Simulation summary

Crystal & Space group & Case & Method & Remark & Result \\
\hline
Pb$_4$AsI$_5$ & C2/m & - & HSE06 hybrid DFT & - & E$_f$ -0.63 eV atom⁻¹ \\
PbSi$_7$C$_8$ & P$\bar{4}$m2 & - & PET-OMAD-S+D3(BJ) (machine-learned potential) & - & lowest q = 0 optical phonon frequency ν$_{opt}$ (minus sign if imaginary) 87.95 cm-1; directionally averaged lattice thermal conductivity κ$_L$ at 300 K 127.3 W/m-K; κ$_{ph}$(300 K) perpendicular to the c axis 179.8 W/m-K; c-axis lattice thermal conductivity at 300 K 22.29 W/m-K; orientation-averaged phonon thermal conductivity at 300 K for isotopically pure material 142.1 W/m-K \\
TiIrZnCu & F$\bar{4}$3m & - & r²SCAN+SOC & - & computed E$_g$ 0.00 eV \\
InGa$_5$Te$_3$Se$_3$ & Cm & uniaxially strained by -1% along [010] & r²SCAN+D3(BJ) & - & mean atomic volume 28.4 Å³/atom \\
AcScTeO$_6$ & P312 & +2% [0001] uniaxial strain, lateral dimensions fixed & PBEsol+D3(BJ) & - & strain energy per atom 2.694 meV per atom; axial stress under uniaxial loading (tensile positive) 2.993 GPa \\
BiSbSe$_2$Te & P2$_1$/m & - & PBEsol+D3(BJ) & - & E$_f$ -0.26 eV atom⁻¹ \\
WNbSi$_2$ & P4mm & - & MS-B86bl & - & mean atomic volume 14.7 Å³/atom \\
Ta$_2$AlC MAX phase & P6$_3$/mmc & ε$_{biax}$ = +2.4% in the (10$\bar{1}$0) plane, all other strains zero & HSE06 hybrid DFT & - & lowest q = 0 optical phonon frequency ν$_{opt}$ (minus sign if imaginary) 59.17 cm-1 \\
GePb$_3$ & I$\bar{4}$2d & - & HISS+SOC & - & computed E$_g$ 0.00 eV \\
YCs2BiSeS3 & Pm & - & HSE06+BSE & - & index of refraction at 589 nm (excitons included) 2.908 \\
Li2ZnSiSe2S2 & C2 & - & rev-vdW-DF2 & - & mean atomic volume 21.2 Å³/atom \\
Sr5MgO6 & C2/m & +3% biaxial strain in the (100) plane & DFT (PBEsol) & doubtful: two programs disagree under PBEsol & strain energy per atom 16.05 meV per atom \\
K2Ca2BiAs & P4mm & - & WC & doubtful: it includes the strain energy of another functional's geometry & enthalpy of mixing ΔH$_{mix}$ from the P4/nmm end members KCaAs and KCaBi 12.48 meV per atom \\
LaAu$_4$Ag$_2$ & I4/mmm & - & HSE12s & - & computed E$_g$ 0.00 eV \\
ordered RbSbS₀.₅Te₀.₅Se & P1 & - & TASK & doubtful & orientationally averaged effective hole mass (harmonic average) 3.659 m_0 \\
ZrRhPdAg & Pmmm & - & PET-MAD-S 1.6 (machine-learned potential) & - & lowest q = 0 optical phonon frequency ν$_{opt}$ (minus sign if imaginary) 108.1 cm-1 \\
CsTlI₂ & R3m & - & r²SCAN+SOC & - & mean atomic volume 50.4 Å³/atom \\
AlB$_2$N$_3$ & Imm2 & under 5 GPa pressure & DFT (PBEsol) & - & computed smallest direct gap 3.114 eV \\
wurtzite CdS & - & +1.5% (0001) biaxial strain & DFT-LDA & - & strain energy per atom 3.067 meV per atom; mean in-plane stress σ$_∥$ (positive = tensile) 1.491 GPa \\
CClF$_3$ & Cmc2$_1$ & under 4 GPa pressure & HSE06+D3 & without LO-TO splitting & highest-frequency Γ mode without LO–TO splitting 1212 cm-1 \\
Rb₂InBiI₆ & R3̄ & - & DFT (PBEsol) & without LO-TO splitting & highest-frequency Γ mode without LO–TO splitting 109 cm-1 \\
Sr$_4$SbTe$_2$Cl & I4/mmm & - & HSE06 hybrid DFT & - & E$_f$ -1.84 eV atom⁻¹ \\
ZrHfTiO & Immm & - & r2SCAN meta-GGA & - & D$_{calc}$ 8.628 g/cm3; mean nearest-neighbor separation 2.187 Å; a-axis lattice constant 4.784 Å; b 6.183 Å; unit-cell parameter c 8.682 Å; average bond length from Ti to its 2 closest atoms 2.075 Å \\
Pb$_2$Fe$_2$OS$_2$F$_2$ & I4/mmm & under 2 GPa pressure & r²SCAN+rVV10 & doubtful: the run may have ended in a false, metastable or unconverged electronic or spin state & computed E$_g$ 0.00 eV \\